Simulation summary

1. CaCuB [P-6m2]: r²SCAN volume 16 Å³/atom